Compound  Method  Remark  log10(compensating charge concentration [cm^-3])
as-grown Ge:Ga (Ga concentration 10^19.8 cm⁻³, growth at 575 °C)  VASP (PBEsol with hybrid band edges)  an upper limit  12